DFT results

crystal, symmetry, method, remark, highest phonon wavenumber at q = 0 (without LO–TO splitting) [cm⁻¹]
Cd5NiO6, C2/m, r2SCAN meta-GGA, without LO-TO splitting, 481
RhPt, I41/amd, PET-OMat-S (machine-learned potential), without LO-TO splitting, 208